First-principles data

Cs2TeI4 (I4/mmm), Bi substituting for Te, 1 in 4; PBEsol; substitution energy: -0.20 eV
Mg3BN3 (P4/mmm, tetragonal), Mn substitutional on B (Mn_B), 1 in 8; r²SCAN; substitution energy: 3.44 eV
Ga3AlN2As2 (P3m1), Se substituting for As (next to 1 Al and 3 Ga), 1 in 8; PET-OMat-S (machine-learned potential); substitution energy: -0.63 eV
WO3 (P4/nmm, tetragonal), Ir substitutional on W (Ir_W), 1 in 8; LAK (remark: doubtful: it includes the strain energy of another functional's geometry); substitution energy: 7.66 eV
Cu2CdSnS3Se (Cm), Sb substituting for Sn, 1 in 4; HSE06; substitution energy: 1.69 eV
PdNiSb (F-43m), Pb substituting for Sb, 1 in 8; BEEF-vdW; substitution energy: 0.79 eV
cubic Yb4As3, Lu substitutional on Yb (Lu_Yb), 1 in 16; PET-OMat-S (machine-learned potential); substitution energy: 0.10 eV
Ga3PSb2 (Pmm2, orthorhombic), As substitutional on Sb (As_Sb) (site 3 of 3), 1 in 8; r²SCAN; substitution energy: -0.34 eV
HfCoNiIn (F-43m, cubic), Pd substitutional on Ni (Pd_Ni), 1 in 8; r²SCAN; substitution energy: -0.41 eV
ScRhIn5 (P4/mmm, tetragonal), Y substitutional on Sc (Y_Sc), 1 in 4; PBEsol; substitution energy: -0.49 eV
RhNiCu6 (P4/mmm), Li substituting for Cu (next to 8 Cu and 4 Rh), 1 in 24; PBEsol; substitution energy: -0.25 eV
Nb14ZnSn (P4/mmm, tetragonal), W substitutional on Nb (W_Nb) (site 1 of 5), 1 in 28; N12 (remark: doubtful: it includes the strain energy of another functional's geometry); substitution energy: -0.21 eV
HfWSi (Pnma, orthorhombic), Au substitutional on Hf (Au_Hf), 1 in 8; r²SCAN; substitution energy: 3.18 eV
Cu2As2O7 (C2/c), Cl substituting for O (site 1 of 4), 1 in 28; r2SCAN+D3(BJ)-ATM (remark: not the ground state; doubtful: it includes the strain energy of another functional's geometry); substitution energy: 2.62 eV
NbW3S7Se (Cm, monoclinic), As substitutional on S (As_S) (site 4 of 7), 1 in 14; rVV10; substitution energy: 2.19 eV
Sn4SeTe3 (P2/c, monoclinic), Sb substitutional on Se (Sb_Se), 1 in 4; LAK (remark: doubtful: it includes the strain energy of another functional's geometry); substitution energy: 0.05 eV
Ta2Mn3Ge (R-3m), Hf substituting for Ta, 1 in 8; r²SCAN; substitution energy: -0.18 eV
ZrI2Cl (Ama2, orthorhombic), Ta substitutional on Zr (Ta_Zr), 1 in 8; rVV10; substitution energy: 2.73 eV
1T-TiS2 (P-3m1), F substituting for S, 1 in 18; SevenNet-l3i5 (machine-learned potential) (remark: doubtful: it includes the strain energy of another functional's geometry); substitution energy: -2.78 eV
InGaSe2 (Pmma, orthorhombic), Tl substitutional on In (Tl_In), 1 in 8; rVV10; substitution energy: 0.71 eV
AgInTe2 (I-42d), Sb substituting for In, 1 in 10; PET-OMat-S (machine-learned potential); substitution energy: 1.32 eV
auricupride (AuCu3), In substitutional on Cu (In_Cu), 1 in 24; HSE06; substitution energy: 0.01 eV
LiC2HO2 (P-1, triclinic), N substitutional on C (N_C) (next to 1 H), 1 in 12; PBEsol; substitution energy: -0.57 eV
AuF2 (Cmce, orthorhombic), Cu substitutional on Au (Cu_Au), 1 in 8; r2SCAN+D3(BJ) (remark: doubtful); substitution energy: -2.83 eV
fergusonite LuNbO4 (C2/c, monoclinic), Sb substitutional on Nb (Sb_Nb), 1 in 4; r²SCAN (remark: doubtful: it includes the strain energy of another functional's geometry); substitution energy: 5.18 eV
LaVOSe2 (C2/m, monoclinic), Sn substitutional on vanadium (Sn_V) (12-fold site), 1 in 6; HSE06; substitution energy: 3.21 eV
YAG (Y3Al5O12), Hf substitutional on Y (Hf_Y), 1 in 12; AM05 (remark: doubtful: it includes the strain energy of another functional's geometry); substitution energy: 2.47 eV
K2HgGeI6 (R3, rhombohedral), Bi substitutional on Hg (Bi_Hg), 1 in 4; r²SCAN; substitution energy: 0.46 eV
InCu3Ga4O8 (Pmm2, orthorhombic), Pb substitutional on Ga (Pb_Ga) (site 1 of 2), 1 in 8; r2SCAN+SOC; substitution energy: 5.07 eV
NbRu2Al (Fm-3m, cubic), Ga substitutional on Ru (Ga_Ru), 1 in 16; r2SCAN+rVV10; substitution energy: 2.12 eV
Hf2Si (I4/mcm, tetragonal), Li substitutional on Hf (Li_Hf), 1 in 16; PET-OMat-S (machine-learned potential); substitution energy: 1.91 eV
Ir3Si (I4/mcm, tetragonal), In substitutional on Ir (In_Ir) (13-fold site), 1 in 24; PET-MAD-S 1.6 (machine-learned potential); substitution energy: 1.24 eV